DFT results

[LDA] polar orthorhombic (Pca21) HfO2, (001) film at +1% biaxial strain, single domain, axis 1 the long one and 3 along the polarization as counted from fluorite (remark: not checked against measurements): C11 = 392 GPa, C22 = 410 GPa, C33 = 385 GPa, C23 = 131 GPa, C13 = 120 GPa, C12 = 147 GPa
[LDA] Mg-doped polar orthorhombic ZrO2 (Pca2₁) with Mg on 3.12% of cation sites and charge-compensating vacancies on 1.56% of O sites, at zero stress, single quasirandom Zr31MgO63 supercell without domain walls, tensor axes: 1 long axis, 3 along P (P = 0 in fluorite) (remark: not checked against measurements): C11 = 380 GPa, C22 = 382 GPa, C33 = 375 GPa, C23 = 132 GPa, C13 = 125 GPa, C12 = 158 GPa
[r2SCAN] wurtzite AlN with Zn on 12.5% of the cation sites and Hf on 12.5% of the cation sites, stress-free, one quasi-random Al36Zn6Hf6N48 cell, single domain (remark: not checked against measurements): C11 = 341 GPa, C12 = 143 GPa, C13 = 120 GPa, C33 = 274 GPa, C44 = 103 GPa
[LDA] wurtzite Zn0.67Mg0.33O with aluminum substituted on 12.5% of cation sites and a compensating cation-vacancy concentration of 6.25% of cation sites, zero stress, single Zn23Mg16Al6O48 SQS, monodomain state (remark: not checked against measurements): C11 = 193 GPa, C12 = 111 GPa, C13 = 95 GPa, C33 = 158 GPa, C44 = 42 GPa
[r2SCAN] wurtzite GaN doped with 16.7% B on the cation sites, film orientation (0001), +2% biaxial strain, single quasi-random Ga40B8N48 supercell, mono-domain (remark: not checked against measurements): C11 = 345 GPa, C12 = 105 GPa, C13 = 95 GPa, C33 = 404 GPa, C44 = 111 GPa
[PBEsol] wurtzite ZnO co-doped with Na (4.17% of cation sites) and Ga (4.17% of cation sites), zero stress, single Zn44Na2Ga2O48 SQS, monodomain state (remark: not checked against measurements): C11 = 195 GPa, C12 = 118 GPa, C13 = 104 GPa, C33 = 204 GPa, C44 = 36 GPa
[LDA] Sc-doped polar orthorhombic (Pca2_1) ZrO2 with Sc on 6.25% of cation sites, compensating vacancies on 1.56% and uncompensated vacancies on 1.56% of the O sites, at zero stress, single quasirandom Zr30Sc2O62 supercell without domain walls, tensor axes: 1 long axis, 3 along P (P = 0 in fluorite) (remark: not checked against measurements): C11 = 381 GPa, C22 = 376 GPa, C33 = 366 GPa, C23 = 132 GPa, C13 = 130 GPa, C12 = 162 GPa
[r2SCAN] wurtzite GaN doped with 33.3% Lu on the cation sites, film orientation (0001), +3% biaxial strain, single quasi-random Ga32Lu16N48 supercell, mono-domain (remark: not checked against measurements): C11 = 232 GPa, C12 = 107 GPa, C13 = 106 GPa, C33 = 188 GPa, C44 = 85 GPa
[r2SCAN+rVV10] orthorhombic Pca2₁ ZrO2, film orientation (011), biaxial strain -2%, domain state: single, tensor axes: 1 = long axis, 3 = P direction from the fluorite reference (remark: not checked against measurements): C11 = 435 GPa, C22 = 420 GPa, C33 = 385 GPa, C23 = 140 GPa, C13 = 136 GPa, C12 = 181 GPa
[LDA] polar orthorhombic (Pca21) HfO2 with Al on 12.5% of the cation sites and Ta on 12.5% of the cation sites, at zero stress, single quasirandom Hf24Al4Ta4O64 supercell without domain walls, tensor axes: 1 long axis, 3 along P (P = 0 in fluorite) (remark: not checked against measurements): C11 = 329 GPa, C22 = 385 GPa, C33 = 388 GPa, C23 = 130 GPa, C13 = 91 GPa, C12 = 123 GPa
[HSE06] wurtzite AlN co-doped with Zn (33.3% of cation sites) and V (16.7% of cation sites), zero stress, single Al24Zn16V8N48 SQS, monodomain state (remark: not checked against measurements): C11 = 303 GPa, C12 = 127 GPa, C13 = 104 GPa, C33 = 264 GPa, C44 = 79 GPa
[HSE06] wurtzite Al0.83Sc0.17N doped with 12.5% Y on the cation sites, zero stress, single Al34Sc8Y6N48 SQS, monodomain state (remark: not checked against measurements): C11 = 294 GPa, C12 = 146 GPa, C13 = 127 GPa, C33 = 228 GPa, C44 = 98 GPa
[PBEsol] Al-doped polar orthorhombic ZrO2 (Pca2₁) with Al on 6.25% of cation sites and charge-compensating vacancies on 1.56% of O sites, Zr30Al2O63 SQS (one configuration), (111) film, in-plane strain +2% biaxial, single domain, long axis labelled 1, polarization axis labelled 3 with its sense taken from the fluorite parent (remark: not checked against measurements): C11 = 210 GPa, C22 = 281 GPa, C33 = 346 GPa, C23 = 89 GPa, C13 = 53 GPa, C12 = 36 GPa
[r2SCAN] ZrO2 in the polar orthorhombic phase (space group Pca2_1, No. 29) with uncompensated V_O on 6.25% of O sites, zero stress, Zr32O60 supercell, single domain, axis 1 ∥ long axis, axis 3 ∥ P (fluorite reference) (remark: not checked against measurements): C11 = 347 GPa, C22 = 354 GPa, C33 = 305 GPa, C23 = 110 GPa, C13 = 101 GPa, C12 = 141 GPa
[r2SCAN+rVV10] La-doped polar orthorhombic HfO2 (Pca2₁) with La on 6.25% of cation sites and charge-compensating vacancies on 1.56% of O sites, Hf30La2O63 SQS (one configuration), (001) film, in-plane strain -3% biaxial, single domain, long axis labelled 1, polarization axis labelled 3 with its sense taken from the fluorite parent (remark: not checked against measurements): C11 = 441 GPa, C22 = 367 GPa, C33 = 408 GPa, C23 = 163 GPa, C13 = 158 GPa, C12 = 194 GPa
[r2SCAN+rVV10] Ca-doped polar orthorhombic ZrO2 (Pca2₁) with Ca on 3.12% of cation sites and charge-compensating vacancies on 1.56% of O sites, Zr31CaO63 SQS (one configuration), (111) film, in-plane strain +1% biaxial, single domain, long axis labelled 1, polarization axis labelled 3 with its sense taken from the fluorite parent (remark: not checked against measurements): C11 = 330 GPa, C22 = 367 GPa, C33 = 368 GPa, C23 = 120 GPa, C13 = 100 GPa, C12 = 128 GPa
[LDA] polar orthorhombic Hf0.5Zr0.5O2 whose cation sites are 6.25% La and 6.25% Sc, with 3.12% of the O sites vacant to compensate, at zero stress, single quasirandom Hf14Zr14La2Sc2O62 supercell without domain walls, tensor axes: 1 long axis, 3 along P (P = 0 in fluorite) (remark: not checked against measurements; the polar phase is strongly distorted): C11 = 333 GPa, C22 = 406 GPa, C33 = 402 GPa, C23 = 144 GPa, C13 = 122 GPa, C12 = 141 GPa
[PBEsol] polar orthorhombic Hf0.5Zr0.5O2 with Ti substituting for 6.25% of the cations, Hf15Zr15Ti2O64 SQS (one configuration), (111) film, in-plane strain +1% biaxial, single domain, long axis labelled 1, polarization axis labelled 3 with its sense taken from the fluorite parent (remark: not checked against measurements): C11 = 277 GPa, C22 = 357 GPa, C33 = 355 GPa, C23 = 106 GPa, C13 = 68 GPa, C12 = 95 GPa
[r2SCAN+rVV10] wurtzite AlN with Ca on 8.33% of the cation sites and Ti on 8.33% of the cation sites, (0001) film at +3% biaxial strain, one quasi-random Al40Ca4Ti4N48 cell, single domain (remark: not checked against measurements): C11 = 298 GPa, C12 = 108 GPa, C13 = 112 GPa, C33 = 220 GPa, C44 = 116 GPa
[r2SCAN+rVV10] wurtzite Al0.83Sc0.17N with Lu on 8.33% of the cation sites, stress-free, one quasi-random Al36Sc8Lu4N48 cell, single domain (remark: not checked against measurements): C11 = 320 GPa, C12 = 149 GPa, C13 = 128 GPa, C33 = 250 GPa, C44 = 103 GPa
[r2SCAN+rVV10] wurtzite AlN with Sr on 12.5% of the cation sites and Zr on 12.5% of the cation sites, stress-free, one quasi-random Al36Sr6Zr6N48 cell, single domain (remark: not checked against measurements): C11 = 276 GPa, C12 = 126 GPa, C13 = 108 GPa, C33 = 258 GPa, C44 = 79 GPa
[PBEsol] polar orthorhombic (Pca21) ZrO2 with In on 12.5% of the cation sites and Ta on 12.5% of the cation sites, at zero stress, single quasirandom Zr24In4Ta4O64 supercell without domain walls, tensor axes: 1 long axis, 3 along P (P = 0 in fluorite) (remark: not checked against measurements): C11 = 311 GPa, C22 = 358 GPa, C33 = 346 GPa, C23 = 122 GPa, C13 = 91 GPa, C12 = 127 GPa
[LDA] w-ZnO, (0001)-oriented film, ε = -2% (biaxial), monodomain (remark: not checked against measurements): C11 = 223 GPa, C12 = 146 GPa, C13 = 135 GPa, C33 = 283 GPa, C44 = 34 GPa
[PBEsol] wurtzite Zn0.67Mg0.33O doped with 4.17% Sr on the cation sites, zero stress, single Zn30Mg16Sr2O48 SQS, monodomain state (remark: not checked against measurements): C11 = 187 GPa, C12 = 111 GPa, C13 = 99 GPa, C33 = 172 GPa, C44 = 39 GPa